{"compound": "GaMe3 adsorbed on hydroxylated α-Al2O3(0001), with 5.1 terminal OH and 5.1 bridging OH per nm²", "system": "coverage 0.73 per nm², intact", "method": "ωB97M-V//r2SCAN+rVV10", "remark": "not checked against measurements", "binding energy to the surface (negative if bound) [eV]": -0.95}
{"compound": "CH3 adsorbate on Rh(111) with an existing adlayer of 1.9 C5H4Me per nm²", "system": "1.57 nm² cell", "method": "RPBE//rev-vdW-DF2", "remark": "the same calculation in rev-vdW-DF2 missed its lab check on clean surfaces", "ΔE_ads (negative for stable adsorption) [eV]": -1.45}
{"compound": "ordered AlSb0.5As0.5", "space_group": "P-4m2", "system": "point defect Be_Al, an ordered alloy", "method": "HSE06 hybrid DFT", "minimum Be–As interatomic distance in charge state 0 [Å]": 2.30, "Be off-site displacement, q = 0 [Å]": 0.11, "minimum Be–As interatomic distance in charge state -1 [Å]": 2.34, "Be off-site displacement, q = -1 [Å]": 0.00}
{"compound": "AuSn", "space_group": "P63/mmc", "system": "NiAs-type structure, in shear on (10-10) along [-12-10], other stresses relaxed", "method": "r2SCAN meta-GGA", "lowest phonon frequency on a small supercell's q-grid at shear strain γ = 21% (zone-center acoustic modes omitted, negative for an unstable mode) [THz]": 0.82, "lowest phonon frequency on a small supercell's q-grid at shear strain γ = 28% (zone-center acoustic modes omitted, negative for an unstable mode) [THz]": 0.38}
{"compound": "α-cristobalite SiO2(101) surface with 4.9 single silanol groups/nm²", "system": "reaction O-AlEt2* + N2O → O-AlEt(OEt)* + N2 (oxidant's insertion; following O-H* + AlEt3 → O-AlEt2* + C2H6; the grafted Al is bonded to one O and one OH of the surface), 1.63 nm² cell", "method": "HSE06-D3(BJ)//r2SCAN+rVV10", "remark": "not checked against measurements", "E_act (adsorbed reactants → TS) [eV]": 1.81, "energy of the activated complex with the isolated reactants taken as zero [eV]": 1.56, "reverse energy barrier from the product state before desorption [eV]": 5.62, "effective barrier with desorption included (largest climb from any state to a later one along the reaction path) [eV]": 1.81}
{"compound": "a-InGaZnO (In:Ga:Zn = 10:1:1)", "system": "O atom (neighbours In at 2.14 Å (which has 5 O), In at 2.15 Å (5 O), In at 2.26 Å (6 O), In at 2.40 Å (5 O); 2.37 Å from the defect) at an O vacancy (charge +2; the missing O was bonded to 4 In; nearest metals In at 2.1 Å, In at 2.2 Å, In at 2.5 Å, In at 2.6 Å and Zn at 3.4 Å)", "method": "r2SCAN ΔSCF", "remark": "not checked against measurements; a learned potential made the glass; without the cell's charged background, about 0.2 eV higher per unit of positive charge", "O 1s chemical shift in binding energy, referenced to the average of all O sites in the defect-free film [eV]": 0.19}
{"compound": "ruthenium aluminide", "space_group": "Pm-3m", "system": "in tension along [210], other stresses relaxed", "method": "r2SCAN meta-GGA", "bond length d of the most stretched Ru–Ru pair at a tensile strain of 12.5% [Å]": 3.312, "bond length d of the most stretched Ru–Ru pair at a tensile strain of 15% [Å]": 3.381}
{"compound": "formation of COOH* and H* from HCOOH* on the Mo(110) slab with EtCp preadsorbed at a surface density of 2.3 nm⁻²", "system": "1.75 nm² cell", "method": "RPBE//rev-vdW-DF2", "remark": "the barrier may be far too high, as the path may not begin at the reactant's lowest pose; any barrier to entering the layer is left out", "apparent activation energy relative to the gas-phase reactant [eV]": 0.26}
{"compound": "non-crystalline InGaZnO4", "system": "reaction Ga-O + NH3 → Ga-NH2 + H-O of one molecule with one Ga-O bond, at one 1.91 Å bond picked for a low transition state, with the attacked Ga bonded to 5 O, and the leaving O to 2 Ga and 1 In at angles of 104° and 105° to the bond", "method": "PBE0-D3(BJ) on r2SCAN+rVV10 geometries", "remark": "the same calculation in r2SCAN+rVV10 missed its lab check on reaction energies; a learned potential made the glass; other bonds change too; the search is unsure in glasses with a metal", "ΔrE relative to the infinitely separated molecule and glass, negative if exoergic [eV]": 0.22}
{"compound": "surface reaction CH3N(CH2)CH3* → CH3N(CH2)CH2* + H* over θ-CuAl2(101) (Al/Cu termination)", "method": "optB88-vdW//rev-vdW-DF2", "remark": "not checked against measurements", "reaction energy for separately adsorbed reactants and products [eV]": 0.47}
{"compound": "single-layer α-In2Se3-structured AlGaTe3 with atomic planes Te/Al/Te/Ga/Te from the bottom up", "system": "the polar form is the one with its fourfold metal below, in a form with sixfold metals and the middle anion centred (AbCaB), on the polar form's lattice", "method": "r2SCAN+rVV10", "remark": "not checked against measurements; the gap closes away from the polar form, so it's sensitive to the k-mesh; the polar form is unstable", "energy relative to the polar phase [meV per 5-atom cell]": 208.32}
{"compound": "Al7BN8", "space_group": "Cm", "system": "Au on B's site, an ordered alloy", "method": "DD-RSH-CAM", "remark": "spin-orbit coupling matters here, and is left out; less sure for a partly filled d or f shell; a lower state may be missing", "(+1/+2) level relative to the valence band maximum [eV]": 0.33, "(+1/+2) level's depth below the conduction band minimum [eV]": 5.57, "(0/+1) level relative to the valence band maximum [eV]": 1.27, "(0/+1) level's depth below the conduction band minimum [eV]": 4.63, "(-1/0) level relative to the valence band maximum [eV]": 1.94, "(-1/0) level's depth below the conduction band minimum [eV]": 3.95}
{"compound": "monoclinic HfO2", "space_group": "P21/c", "system": "N on O's site next to Sn on Hf's site, charge +2, spin 1/2, on the O site with 3 Hf at a mean 2.08 Å, about C1 symmetry", "method": "PBEsol on HSE06 geometries", "total hafnium spin population [electrons]": 0.02, "total nitrogen spin population [electrons]": 0.70, "total oxygen spin population [electrons]": 0.28, "total tin spin population [electrons]": 0.00}
{"compound": "polar orthorhombic (Pca21) Hf0.5Zr0.5O2 with La on 6.25% of the cation sites and Ta on 6.25% of the cation sites", "system": "(001) film at 0% biaxial strain, one quasi-random Hf14Zr14La2Ta2O64 cell, lowest unconstrained path found for polarization reversal in 32 formula units", "method": "r2SCAN+rVV10", "remark": "not checked against measurements; its saddle is one of uniform reversal", "switching barrier Eb [meV per formula unit]": 31.4}
{"compound": "amorphous In-Ga-Zn oxide (In:Ga:Zn = 2:1:3)", "system": "O atom (bonded to 2 In and 2 Zn; 3.04 Å from the defect) at an O vacancy (charge +2; the missing O was bonded to 1 Ga and 3 Zn; nearest metals Zn at 2.2 Å, Ga at 2.2 Å, Zn at 2.2 Å, Zn at 2.6 Å and Ga at 3.2 Å)", "method": "LAK on r2SCAN geometries", "remark": "such values missed their lab check; a learned potential made the glass; includes a lasting rearrangement of the glass", "¹⁷O quadrupolar coupling constant C_Q [MHz]": 2.73}
{"compound": "amorphous oxide of Ga and Zn in the atomic ratio 1:5", "system": "Zn atom (bonded to 5 O; to 4 O without the defect; 2.80 Å from the defect) at interstitial H (charge -1; as a hydroxyl; nearest metals Zn at 2.4 Å, Zn at 2.5 Å, Zn at 2.5 Å, Zn at 2.8 Å and Zn at 3.1 Å)", "method": "LAK on r2SCAN geometries", "remark": "such values missed their lab check; a learned potential made the glass; it may ionize in a larger cell; metals trap two of the electrons, and in HSE06 such forms are almost never as stable as charge +1", "⁶⁷Zn NMR quadrupolar coupling parameter C_Q [MHz]": -15.5}